DFT results

optB88-vdW//rev-vdW-DF2 gives cleavage of the Al–CH3CH(CH2)CH3 bond in adsorbed Al(CH3CH(CH2)CH3)F2, yielding AlF2* + CH3CH(CH2)CH3*, on Al/Co-terminated CoAl(110) (remark: this method puts whole depositions too far uphill) a reaction energy (each species adsorbed separately) of 0.02 eV.

LAK on r2SCAN geometries predicts that an In atom (neighbours O at 2.06, 2.10 and 2.16 Å; nearest metal In at 3.28 Å; 2.38 Å from the defect) with the most spin in its sphere at an O vacancy (charge +1; the missing O was bonded to 3 In and 1 Ga; nearest metals Ga at 2.2 Å, In at 2.3 Å, In at 2.4 Å, In at 2.8 Å and In at 3.0 Å) in InGaZnO4 in a low-density amorphous state at 5.53 g/cm³ (remark: a learned potential made the glass; this form is never the stable one in HSE06) has a net s spin on the atom (in its PAW sphere) of 0.176 electrons, a net p spin on the atom (in its PAW sphere) of 0.107 electrons and a net d spin on the atom (in its PAW sphere) of -0.011 electrons.

ωB97M-V//ωB97X-D3(BJ) gives the gas-phase dissociation Mo(MeCp)(CO)(NO)⁺ → Mo(MeCp)(NO) + CO⁺ (remark: not checked against measurements; the double hybrid and the other functionals disagree; a ground state's spin is unsure) a dissociation energy at 0 K of 9.23 eV.

RPBE gives H at the coincidence interface of Cu(111) with Ta-terminated WC-type TaN(0001) (one solute atom per 0.66 nm², matched at 4:3 surface cells, rotated by 30°, TaN strained by -0.6% and -0.6%) (remark: not checked against measurements; an idealized interface, with no sites tried inside the TaN) a segregation energy from an interstitial site in bulk Cu (negative if bound) (most stable site) of -0.65 eV.

RPBE//rev-vdW-DF2 gives the reaction Al(CH3CH(CH3)O)(N(CH3)2)* → Al(CH3CH(CH3)O)* + N(CH3)2* on Al-terminated Al3Ti(110) an activation barrier from the adsorbed reactant of 0.92 eV.

harmonic transition-state theory on RPBE//rev-vdW-DF2 predicts that the Langmuir–Hinshelwood step acac(a) + N₂H₄(a) → Hacac(a) + NH₂NH(a) over Ru(10-11) (Hacac: acetylacetone (enol), acac: acetylacetonate) (remark: the barrier may be too low, as DFT didn't follow the whole path) has a log10 of the forward rate constant in s⁻¹ (200 °C, per site at unit coverages) of 3.8, a log10 of the forward rate constant in s⁻¹ (300 °C, per site at unit coverages) of 5.4, a log10 of the forward rate constant in s⁻¹ (400 °C, per site at unit coverages) of 6.5 and a log10 of the backward rate constant in s⁻¹ (300 °C, per site at unit coverages) of 5.6.

r2SCAN on PBEsol geometries predicts that randomly distributed Al vacancies in cubic Al1 Mo3 [No. 223] (defect-to-lattice-site ratio 3.1:100, corresponding to 12% of the aluminum positions) has a density of states at the Fermi level of 0.28 states/(eV atom).

RPBE ΔSCF on r2SCAN+rVV10 geometries predicts that a Si atom (bonded to 4 Mo of the surface) of reacted SiCl2 (split into Si (on Mo) and 2 × Cl (on Mo)) on bare Mo(110) (coverage 0.89 per nm²) (remark: its lab check passed, but had no case like this; other products may be lower) has a core-level Si 2p3/2 binding energy (from the Fermi level, calibrated to one measured line) of 98.22 eV.